First-principles data

Crystal  Theory  Remark  ΔE_rxn (species adsorbed separately) [eV]
TiH(NH)(a) → TiH(a) + NH(a), TiN(100), N/Ti termination  optB88-vdW//rev-vdW-DF2  this method puts whole depositions too far uphill  2.30